LAK predicts that Sc2CrN2O2 (P-6m2) has a net spin moment of 0.23 Bohr magnetons per atom.

PBEsol gives MgZn2O3 (I-4m2) ((001) biaxial strain, ε = +2.4%) (remark: without LO-TO splitting) a highest-frequency Γ mode without LO–TO splitting of 551 cm⁻¹.

GFN1-xTB (tight binding) gives Sn7C (P-43m) ((001) biaxial strain, ε = -4.5%) an average volume per atom of 27.8 Å³ per atom.

PET-OMAD-S (machine-learned potential) gives Li3La (P4/mmm) (remark: doubtful: the cell is unstable against strain in DFT) an elastic stiffness c44 of 85.78 GPa, a Poisson's ratio (Hill) of 0.011, a longitudinal wave speed cL in a polycrystal of 7.798 km/s, a transverse elastic wave velocity in the polycrystal of 5.484 km/s and an elastic Debye temperature θD of 591.6 K.